Computed values

Calculations on aluminum sulfide (Al₂S₃) in Cc with LDA yield a formation enthalpy of -1.20 eV atom⁻¹. In the lab, Al2S3 (P61) shows a formation enthalpy of -172.9 kcal/mol (298 K, combustion microbomb calorimetry).